crystal  space group  system  method  result
zinc blende GeSi  -  -  r2SCAN  ρ_calc 3.92 g/cm^3; E_hull (compound itself excluded from the hull) 13 meV atom⁻¹; cohesive energy per atom 4.26 eV/atom
Co2Sn3Te3 (10-11) surface  #148  -  the study of adsorption in HSE06+D4 (starting from r²SCAN+rVV10's structures)  E_ads(H) from HSE06+D4 -0.23 eV
CaNi48Rh15  P-6m2  -  r2SCAN  formation enthalpy 0.0 eV/atom
Ba4Sn3O10  #64  substitutional K impurity at the Ba site  r²SCAN, against HSE06's band edges  deepest defect transition level, from the nearer of the VBM and CBM 1.09 eV; acceptor transition level of the dopant relative to the valence-band maximum 1.09 eV
Ba2Ca3Si2N6  #12  -  r²SCAN+U ΔSCF, scaled to measurement  estimated lowest 4f→5d absorption energy of Ce³⁺ 1.86 eV
Al39HfN40  #8  -  r2SCAN  bulk modulus B 207 GPa
Mg2HfTiN4  #10  -  r²SCAN+rVV10  shear modulus of elasticity 159 GPa; modulus of elasticity 381 GPa
cubic perovskite RbCaH3  -  -  r²SCAN+rVV10  total magnetic moment per atom 0.0 μ_B/atom
Cd2Zn5I12  #11  -  r²SCAN+rVV10  average volume per atom 36 Å3/atom
Nb15TcC16  #229  -  r2SCAN  bulk modulus B 314 GPa
V3(PO4)2  #14  -  r2SCAN  max. atomic moment 2.23 μ_B; μ0M 0.00 T; E(lowest non-FM order) − E(FM) -49 meV per magnetic atom
gamma-TiCu  P4/nmm  (001) surface, slab: large  the study of adsorption in BEEF-vdW (on RPBE's structures)  σ_BEEF-vdW(ΔE_ads(H)) 0.08 eV